When Ti2Pt2Ni2InAl (P-4m2) (+1% uniaxial strain along [001], other dimensions held) is calculated with OFR2, the density of states N(E) averaged over approximately E_F ± 0.2 eV is 0.798 states/eV per atom.
When La3Ni2Au (P4/mmm) is calculated with HISS, the bulk modulus K is 68 GPa.
We ran rev-vdW-DF2 on 1T-HfSe2 (P-3m1) (+1.6% uniaxial strain along [1-100], other dimensions held) and found that its calculated E_gap is 0.51 eV. Measurements on unstrained HfSe2 (CdI2 type, P-3m1) find a band gap of 1.13 eV (indirect, optical absorption).
We ran r2SCAN+D3(BJ) on PtNb2S4Se2 (C2/m) and found that its V/N is 20.1 Å3/atom.
When InGa3Al2N6 (C222) is calculated with PET-OMAD-S+D3(BJ) (machine-learned potential), the elastic-constant Debye temperature T_D is 587.8 K.
We ran PBEsol on MgHgBeS3 (Imm2) and found that its lowest optical phonon frequency at Γ (imaginary shown as negative) is 37.60 cm-1.
We ran HSE06 on LaYO3 (P-3m1) (-1% uniaxial strain along [0001]) and found that its calculated E_gap is 5.45 eV.
We ran PET-OMat-S (machine-learned potential) on Al5N4As (I-4m2) and found that its VRH shear modulus G is 74.01 GPa, its Young's modulus (Voigt–Reuss–Hill average) is 190.6 GPa, its stiffness matrix element C11 is 240.8 GPa, its stiffness matrix element C12 is 85.75 GPa, its stiffness matrix element C13 is 123.4 GPa and its stiffness matrix element C33 is 201.7 GPa.
We ran HSE06 on Si2CGe (Fmm2) and found that its V/N is 16.3 Å3/atom.
We ran PBEsol on Sc5Al3N8 (Pmmm) and found that its formation enthalpy is -1.68 eV per atom.
We ran PET-OMat-S (machine-learned potential) on In2GaAl3N6 (P3m1) and found that its lowest optical phonon frequency at Γ (imaginary shown as negative) is 60.65 cm-1, its lattice thermal conductivity at 300 K, averaged over x, y and z is 59.95 W/(m·K), its κ_L perpendicular to c at 300 K is 75.47 W/(m·K), its c-axis phonon thermal conductivity κ_ph at T = 300 K is 28.89 W/(m·K) and its directionally averaged lattice thermal conductivity at 300 K without isotope scattering is 62.51 W/(m·K).
When Hg2SnGeP4 (I-4) is calculated with PBEsol, the lowest optical phonon frequency at Γ (imaginary shown as negative) is 37.81 cm-1.
When Pb6CdSe7 (I4/mmm) is calculated with HSE06, the calculated minimum direct energy gap is 0.944 eV.
We ran MACE-MPA-0 (machine-learned potential) on LaYBi2 (R-3m) (+1% biaxial strain in the (10-10) plane) and found that its lowest optical phonon frequency at Γ (imaginary shown as negative) is 77.23 cm-1.
When wurtzite InN (P63mc) (+4.5% shear strain between [1-100] and [0001]) is calculated with HSE12s, the calculated E_gap is 0.73 eV. Experiment gives unstrained InN (wurtzite, P63mc) a band gap of 0.7 eV (298 K, approximate).
We ran r2SCAN on TaPd5 (Cmmm) (remark: without LO-TO splitting) and found that its highest optical phonon frequency at Γ is 215 cm-1.